Simulation summary

The (111) surface of Co (space group Fm-3m) (12.0 Å film) was studied in PBEsol, where its surface formation energy equals 2.46 J/m². As measured, Co (Fm-3m) has a mean surface energy of 1.95 J/m² (solid at melting point).